First-principles data

[PBEsol ΔSCF on r2SCAN+rVV10 geometries] Ru(0001) surface with a monolayer of hydrogen adsorbed at fcc hollow sites, C atom (in C11H24HfN3, which has no bond to the surface; bonded to 3 H and N; 3.9 Å above the adsorbate-free surface's top heavy atom) of reacted HfCp(NMe2)3 (turned into C11H24HfN3 (with H from the slab, with no bond to the surface)), coverage 0.99 per nm² (remark: not checked against measurements; other products may be lower; the hole is probably overscreened in this small cell; a charge-transfer final state, so the main line may lie higher): core-level C 1s binding-energy shift (relative to C bonded to 3 H and N in gaseous HfCp(NMe2)3, after adding the adsorbate-free surface's work function) = 0.59 eV
[PBEsol ΔSCF on r2SCAN+rVV10 geometries] α-cristobalite SiO2(101) with 4.9 single silanols per nm², C atom (in C9H21HfO3; bonded to 3 H and C; one of 6 alike) of the adsorbed product of the step O-H* + Hf(OiPr)4 → O-Hf(OiPr)3* + iPrOH, coverage 0.61 per nm² (remark: not checked against measurements; the product may have lower forms): core-level C 1s binding-energy shift (relative to C bonded to 3 H and C in gaseous Hf(OiPr)4) = 0.05 eV